RPBE//rev-vdW-DF2 gives dissociation of adsorbed SiH2Cl2 into SiH2Cl* and Cl* on the Ni/Si-terminated (111) surface of NiSi at an EtCp precoverage of 1.9 nm⁻² (in-plane cell area 1.54 nm²) (remark: an adsorbed state may be short-lived; only an estimate, as no saddle converged; the reactant is unbound in this method, so this means little) an activation barrier from the adsorbed reactant of 0.17 eV.

ωB97X-D3(BJ) predicts that the gas-phase oxidative addition Rh(EtCp)(CO) + CH3OH → RhH(CH3O)(EtCp)(CO) has an activation entropy at 298 K and 1 bar (from separated reactants, singlet path) of -179.0 J/(mol K) and a zero-point contribution to the activation enthalpy (from separated reactants, singlet path) of -3.5 kJ/mol.

r2SCAN predicts that an O atom (bonded to 1 In and 2 Zn; 3.64 Å from the defect) at an O vacancy holding one H (charge +1; as H on metal; the missing O was bonded to 1 In and 2 Zn; nearest metals Zn at 1.7 Å, Zn at 1.9 Å, In at 2.2 Å, Zn at 3.3 Å and Zn at 3.5 Å) in amorphous In-Zn-O with In:Zn = 1:1 (remark: not checked against measurements; a learned potential made the glass; without the cell's charged background, about 0.2 eV higher per unit of positive charge; with the core hole its sign may differ) has an initial-state O 1s binding-energy shift (relative to its element's mean in the defect-free film) of -0.30 eV and an initial-state O 1s binding-energy shift (relative to the same atom without the defect) of 0.10 eV.

TASK on r2SCAN geometries gives GaSb (F-43m) with Sn on 3.12% of the Sb sites (5.5×10²⁰ cm⁻³) (periodic array of neutral dopants, at the undoped r2SCAN+rVV10 lattice, no spin-orbit coupling) (remark: not checked against measurements) a Fermi level below the valence band edge (undoped host with as many holes in rigid bands) of 0.272 eV and a density of states at the Fermi level (undoped host with as many holes in rigid bands) of 3.2e+21 per eV per cm³.

r2SCAN+rVV10 predicts that AlMe2(OiPr) adsorbed on hydroxylated monoclinic HfO2(001), with 7.6 bridging OH per nm² (intact molecule, surface coverage 0.95 nm^-2) has a net Bader charge on the adsorbate of 0.10 e and a vacuum level shift on adsorption of -0.21 eV.

r2SCAN gives an As dangling bond on an As–As pair whose other back-bonds go to two Ga, near the Al2O3/As-terminated GaAs(001) interface (1.6 Å into the GaAs from interface 2, the lower As-terminated (001) face of GaAs against Al2O3, total charge 0, reaction: As-H + H2O → As-OH + H2) (remark: one path at one site in one model; a route with other bond changes is lower; an end point may not be fully relaxed; more than one step, with one saddle converged; the path dips below its start; a lower spin state wasn't relaxed; not checked against measurements) a forward barrier of 2.43 eV.

HSE06 on r2SCAN geometries gives an O atom (bonded to 1 In and 3 Zn; 3.78 Å from the defect) at interstitial H (charge +1; as a hydroxyl; nearest metals Zn at 2.3 Å, Zn at 2.3 Å, Zn at 2.6 Å, Zn at 2.6 Å and Zn at 2.7 Å) in amorphous In-Zn-O with In:Zn = 1:5 (remark: such values missed their lab check; a learned potential made the glass) a quadrupole coupling C_Q of ¹⁷O of 2.12 MHz.

r2SCAN + one-dimensional multiphonon theory with HSE06 coupling predicts that Fe on Y's site in cubic Y2O3 (Ia-3) (on the Y site with 6 O neighbours at a mean 2.28 Å, net spin 4 μB at charge +1 and 5 μB at charge 0) (remark: the host also self-traps holes; from an extrapolated curve; such values missed their lab check badly, and real capture can be far faster) has a direct multiphonon capture cross-section at 300 K (hole capture at charge 0) of 8.1e-16 cm².

r2SCAN predicts that the Mo_Ru + C_i defect complex in elemental ruthenium (Ru) (P63/mmc, No. 194) (supercell of 96 sites, pair distance 2.06 Å, 4 shared host neighbours, C with 5 neighbouring Ru) has a change in the relaxation volume on pairing of -0.2 Å³, a largest displacement of a host atom of 0.12 Å, a Bader charge of Mo of 0.94 e, a shortest Mo-Ru distance of 2.58 Å, a displacement of Mo off the lattice site of 0.12 Å and a Bader charge of C of -0.93 e.

ωB97X-D3(BJ) gives the transition state of the gas-phase protolysis WO2Cl2 + (CH3)3CNH2 → WO2((CH3)3CNH)Cl + HCl (singlet reaction channel) a magnitude of the imaginary frequency of 400 cm-1 and a total Hirshfeld charge on the first reactant's atoms of -0.20 e.

DD-PBE0 on r2SCAN geometries gives an extra Co atom in amorphous Ta2O5 (charge +2, Fermi level at mid-gap, mean over cells' lowest sites) (remark: not checked against measurements; a learned potential made the glass) a solution energy (against a free Co atom) of -5.41 eV.

HSE06 gives lanthanum replacing barium (LaBa) in rhombohedral barium metatitanate a distance from the La atom to its nearest neighbour, O (charge +1) of 2.53 Å, a displacement of the La atom from the lattice site (charge +1) of 0.13 Å, a distance from the La atom to its nearest neighbour, O (charge 0) of 2.52 Å and a displacement of the La atom from the lattice site (charge 0) of 0.18 Å.

PBEsol ΔSCF on r2SCAN+rVV10 geometries predicts that a C atom (in C2H4O2; bonded to 2 O and C, and to Si of the surface) of reacted acetic acid (inserted into a surface Si-Si bond) on bare Si(111), with adatoms and rest atoms (2×2) (coverage 0.65 per nm²) (remark: the real surface's full reconstruction is left out; other products may be lower) has a core-level C 1s binding energy (from the vacuum level of the adsorbate-free surface, calibrated to one measured line) of 291.75 eV.

LAK with a full core hole on r2SCAN geometries predicts that an O atom (neighbours Zn at 2.09 Å (which has 4 O), In at 2.11 Å (5 O), In at 2.16 Å (5 O), In at 2.21 Å (6 O)) in amorphous In-Zn-O with In:Zn = 5:1 (defect-free, melt-quenched sample 6, broadened by 1 eV, energy scale aligned to the experimental peak of ZnO) (remark: not checked against measurements; a learned potential made the glass) has a peak cross-section of the O K-edge absorption (1st of 2 peaks) of 0.92 Mb and a peak cross-section of the O K-edge absorption (2nd of 2 peaks) of 0.94 Mb.

r2SCAN predicts that vanadium replacing hafnium in hafnon (hafnium(IV) silicate) (total spin moment of 2 μB in the -1 charge state and 3 μB in the -2 charge state) (remark: this method missed its lab check) has a transition level above valence band (-1/-2) of 4.45 eV and a transition level below conduction band (-1/-2) of 1.55 eV.

rev-vdW-DF2 gives the band of the up-and-down vibration of H bonded to three Rh (one mode per cell) at the reacting site before the step Cl* + H* → HCl (earlier: HCl dissociates at a bond to H) on clean Rh(111) (in-plane cell area of 1.0 nm²) (remark: such values missed their lab check in r2SCAN+rVV10) a harmonic wavenumber of 1116 cm-1.

DD-r2SCAN gives tin replacing silicon paired with germanium replacing silicon (SnSi–GeSi) in alpha-quartz silicon(IV) oxide (total spin moment of 1 μB in the -1 charge state and 0 μB in the -2 charge state) (remark: the same atoms are lower as another defect; such values missed their lab check) a relaxation energy (charge -1, from the geometry of charge -2) of 1.58 eV, a Huang Rhys factor (charge -1, from the geometry of charge -2) of 51, an effective phonon energy (charge -1, along the -1/-2 configuration coordinate) of 26 meV, a relaxation energy (charge -2, from the geometry of charge -1) of 1.60 eV, a Huang Rhys factor (charge -2, from the geometry of charge -1) of 50 and an effective phonon energy (charge -2, along the -1/-2 configuration coordinate) of 27 meV.

PBE0-D3(BJ) on r2SCAN+rVV10 geometries gives the reaction S-S + HCl → S-Cl + H-S of one molecule with one S-S bond in GeS2 in non-crystalline form (at a representative 2.06 Å bond whose attacked S binds 1 S and 1 Ge and whose leaving S binds 1 S and 1 Ge at 95° to the bond) (remark: a learned potential made the glass; the highest of 2 saddles) a theoretical gap of the cell at Γ (at the transition state) of 3.11 eV.

r2SCAN predicts that oxygen-vacancy–sulfur complex near the interface of an amorphous SiO2 film on amorphous InGaZnO4 (z = 6.4 Å into amorphous InGaZnO4, with z = 0 at interface 1) (remark: one site in one model; one charge is only metastable; the glass itself may hold the carrier; includes a wider rearrangement of the stack; the same calculation in HSE06 missed its lab check) has a transition level above valence band of amorphous InGaZnO4 (+2/+1) of 1.78 eV.

PBEsol ΔSCF on r2SCAN+rVV10 geometries gives an F atom (in HF, which has no bond to the surface; bonded to H; donating an H bond to O) of reacted SF4 (split into F2OS (with O from the slab, with no bond to the surface), HF (with H from the slab, with no bond to the surface) and F (on Al)) on amorphous Al2O3 surface at a coverage of 7.2 OH per nm² (areal coverage of 0.90 per square nanometer) (remark: not checked against measurements; one small patch, and a learned potential made the glass; the surface is metastable, as it has a lower form; other products may be lower) a core-level F 1s binding-energy shift (relative to F bonded to S in gaseous SF4, a mean over 4 such atoms) of -3.30 eV.

ωB97M-V//ωB97X-D3(BJ) gives the gas-phase protolysis WH2Cp2 + H2O2 → WH(OOH)Cp2 + H2 (remark: this method missed its lab check on activation energies) an activation enthalpy at 298 K (from separated reactants, singlet path) of 201.7 kJ/mol.

RPBE//rev-vdW-DF2 predicts that dissociation of adsorbed SiCl2F2 into SiClF2* and Cl* on Si-terminated Mo5Si3(110) (remark: not checked against measurements) has a reaction energy (each species adsorbed separately) of -0.82 eV.

r2SCAN on HSE06 geometries gives Ru on C's site in C (Fd-3m) (charge -1, spin 1/2, about C3v symmetry, nucleus: C with 4 C at 1.54 to 1.56 Å, 3.1 Å from the atom with the most spin, mean of 3 alike) a net spin on the atom (in its Voronoi cell) of 0.004 electrons.

r2SCAN+rVV10 predicts that a surface O atom (bonded to H and Ga, and to Al of the adsorbate; 0.1 Å below the adsorbate-free surface's top heavy atom; one of 2 alike) beside the adsorbed product of the step O-H* + AlMe3 → O-AlMe2* + CH4 on (010) β-Ga2O3 hydroxylated to 5.8 bridging and 5.8 terminal OH/nm² (areal coverage of 0.73 per square nanometer) (remark: the product may have lower forms) has a bond length O-H of 0.96 Å, a bond length O-Ga of 1.87 Å and a bond length O-Al (to the adsorbate) of 2.00 Å.